Simulation summary

optB86b-vdW on r²SCAN geometries run on CuAl2 (copper dialuminide) [I4/mcm, tetragonal], iron atom occupying a copper lattice site (remark: not checked against measurements) finished: solution energy (against bulk Fe and bulk Cu) = -0.25 eV
PBEsol on rescaled r²SCAN geometries run on VSi2 (vanadium disilicide) [P6_222, hexagonal], H bound to the Si vacancy (remark: not checked against measurements) finished: log10 of the vacancies per host atom needed to trap half of the H (100 °C) = -15.0, log10 of the vacancies per host atom needed to trap half of the H (400 °C) = -8.6, log10 of the vacancies per host atom needed to trap half of the H (800 °C) = -5.7
rev-vdW-DF2//r²SCAN+rVV10 run on Mo(C6H6)2 adsorbed on OH-terminated amorphous HfO2 (6.7 OH nm⁻²), coverage 0.84 per nm², intact (remark: not checked against measurements; one small patch, and a learned potential made the glass) finished: adsorption energy (negative if bound) = -0.95 eV
r²SCAN + T-matrix and Boltzmann transport run on ZnInGaO4 (indium gallium zinc oxide) [R3m, rhombohedral], calcium atom occupying a zinc lattice site, ordered model, neutral, averaged over directions (remark: this method missed its lab check; the real, disordered material conducts heat much less well) finished: lattice thermal conductivity at 300 K (1e17 defects/cm³) = 24.8 W/(m K), lattice thermal conductivity at 300 K (1e18 defects/cm³) = 24.7 W/(m K), lattice thermal conductivity at 300 K (1e19 defects/cm³) = 24.4 W/(m K), lattice thermal conductivity at 300 K (1e20 defects/cm³) = 22.2 W/(m K), lattice thermal conductivity at 300 K (1e21 defects/cm³) = 14.5 W/(m K)
ωB97M-V/C-PCM//B3LYP-D4 with no outer waters run on reaction [Ru(H2O)6]³⁺ + C3H2O4²⁻ ⇌ [Ru(C3H2O4)(H2O)4]⁺ + 2 H2O in aqueous solution, ligand, in any protonation state: malonate (remark: the same calculation in ωB97M-V/SMD missed its lab check) finished: log10 of the binding constant at 25 °C = 41.6
HSE06 run on w-aluminum nitride, nitrogen-on-aluminum antisite, charge -1, spin 1/2, about Cs symmetry, nucleus: Al with 4 N at 1.86 to 1.90 Å, 5.4 Å from the atom with the most spin, mean of 2 alike (remark: the isotropic part lacks core polarization) finished: isotropic ²⁷Al hyperfine coupling a = 1.94 MHz, axial ²⁷Al hyperfine coupling b (A∥ = a + 2b) = 0.21 MHz
r²SCAN with HSE06 band edges run on zinc-blende ZnS [F-43m], Sb on S's site (remark: this method missed its lab check) finished: lowest stable charge = -1 e
HISS run on low quartz (silicon dioxide), boron atom occupying a silicon lattice site, net spin 1 μB at charge 0 and 0 μB at charge -1 finished: mass-weighted displacement ΔQ between the charge states (0/-1) = 4.54 amu^½ Å, largest displacement of an atom between the charge states (0/-1) = 0.64 Å
LC-ωPBE-D3(BJ)/SMD//B3LYP-D4 run on Si-Si bond cleavage in SiH2(SiH3)-SiH3 (a cluster model of silicon) by NH2O⁻ in aqueous solution, 3 further explicit waters, etchant at 1 mol/L, associative path (remark: this method missed its lab check) finished: Gibbs energy of the reactant complex relative to the separated reactants (25 °C) = 26.1 kJ/mol, Gibbs energy of the first transition state relative to the separated reactants (Si-O forms, 25 °C) = 29.3 kJ/mol, Gibbs energy of the first intermediate relative to the separated reactants (adduct, 25 °C) = 15.2 kJ/mol, Gibbs energy of the second transition state relative to the separated reactants (Si-Si breaks, 25 °C) = 57.7 kJ/mol, Gibbs energy of the second intermediate relative to the separated reactants (with the bond broken and a new group on the center, 25 °C) = 57.4 kJ/mol, Gibbs energy of the third transition state relative to the separated reactants (H transfer, 25 °C) = 81.1 kJ/mol
PBEsol run on wurtzite AlN with 16.7% Zn and 16.7% Zr on the cation sublattice, (0001) film at 0% biaxial strain, one quasi-random Al32Zn8Zr8N48 cell, single domain (remark: not checked against measurements) finished: elastic constant C11 = 296 GPa, elastic constant C12 = 140 GPa, elastic constant C13 = 122 GPa, elastic constant C33 = 242 GPa, elastic constant C44 = 85 GPa
r2SCAN run on amorphous In-Ga-Zn oxide (In:Ga:Zn = 5:1:3), In atom (bonded to 5 O at 2.06 to 2.30 Å), defect-free, quenched sample 1 (remark: such values missed their lab check, which had only other elements; a learned potential made the glass) finished: quadrupole coupling C_Q of ¹¹⁵In = -231 MHz, field-gradient asymmetry η = 0.59
HISS run on vacant N site near the junction of Si4O5N2 with the (001) surface of Si, 1.0 Å into the amorphous Si4O5N2 from interface 2, at a site bonded to 3 Si (remark: one site in one model; shallow levels aren't counted; the defect moves or rebonds away from this site) finished: stable charge with the Fermi level at the VBM of Si = 1 e, stable charge with the Fermi level at the CBM of Si = 0.00 e
rev-vdW-DF2 run on gaseous InC8H18NO in the saturated vapor over solid In2(C6H12NO)2(Me)4 (C6H12NO has SMILES CC([O-])=NC(C)(C)C), molecular crystal, space group P-1, hypothetical packing copied from the Al analogue (remark: this method missed its lab check on differences between like compounds; melting and decomposition are ignored; this method overstates metal-organics' vapor pressures, on average over tenfold; this functional's sublimation energies depend on the pseudopotentials) finished: mole fraction (at the temperature where the vapor pressure is 1 Torr) = 0.92
r2SCAN run on Rh (rhodium metal) [Fm-3m, cubic], (111) cleavage through a layer of substitutional Be on Rh sites, 4.0 Be per nm² or 1 per 4 primitive cells of the plane, neutral cell, cut between atomic planes 2.19 Å apart finished: rigid separation energy (at a rigid opening of 0.25 Å) = 0.428 J/m², rigid separation energy (at a rigid opening of 0.45 Å) = 1.075 J/m², rigid separation energy (at a rigid opening of 0.65 Å) = 1.753 J/m², rigid separation energy (at a rigid opening of 0.9 Å) = 2.502 J/m², rigid separation energy (at a rigid opening of 1.4 Å) = 3.545 J/m², rigid separation energy (at a rigid opening of 2.2 Å) = 4.290 J/m²
HSE06 run on wurtzite Zn0.67Mg0.33O with Se on 2.08% of the anion sites, stress-free, one quasi-random Zn32Mg16O47Se cell, single domain (remark: the same calculation in r2SCAN+rVV10 missed its lab check) finished: piezoelectric constant d33 = 12.7 pm/V, piezoelectric constant d31 = -5.7 pm/V, piezoelectric constant d15 = -9.0 pm/V, piezoelectric constant d33,f of a clamped film (along c) = 6.94 pm/V
HSE06 run on silicon-I, titanium interstitial, charge +1, spin 3/2, about Td symmetry, nucleus: Si with 4 Si at 2.35 to 2.36 Å, 5.95 Å from the atom with the most spin, mean of 12 alike finished: net spin on the atom (in its Voronoi cell) = 0.004 electrons, net s spin on the atom (in its PAW sphere) = 0.001 electrons, net p spin on the atom (in its PAW sphere) = 0.001 electrons